First-principles data

Within LDA, ScInN2 (P4/mmm) (+0.5% uniaxial strain along [001]) is found to have a cell volume per atom of 11.6 Å³/atom.